Calculations on ZnBiLaO4 in P21/c with r2SCAN+rVV10 yield a computed bandgap energy of 3.27 eV.